Calculated properties

According to a mean-field microkinetic model on optB88-vdW//rev-vdW-DF2 (worse than guessing on published processes), Mo thermal ALD process MoO2I2/O2/H2 on Mo(321) (doses: 10 Pa for 2 s then 100 Pa for 10 s then 100 Pa for 10 s, with 5 s purges) (remark: this model missed its lab check; every site acts as a step edge in the model; saturation is unsure, as dense layers rebuild the surface; no growth of Mo, with solid MoO2 favoured; that may be false, as this functional puts deposition too far uphill; the precursor alone deposits more if its residues can form a compound) has a net number of Mo atoms deposited per unit area per cycle at 300 °C of 0.00 atoms/nm².